DFT results

amorphous InGaZnO4 of low density (4.75 g/cm³), Ga atom (bonded to 4 O at 1.80 to 1.93 Å), defect-free, quenched sample 5 by r2SCAN with semicore states (remark: such values missed their lab check; a learned potential made the glass; the sign means little, as η is near 1) => quadrupole coupling C_Q of ⁷¹Ga 24.5 MHz
non-crystalline Ga2O3, Ga atom (bonded to 4 O at 1.83 to 1.86 Å), non-defective cell, melt-quench realization 3 by HSE06 on r2SCAN geometries (remark: such values missed their lab check; a learned potential made the glass) => quadrupole coupling C_Q of ⁷¹Ga 28.5 MHz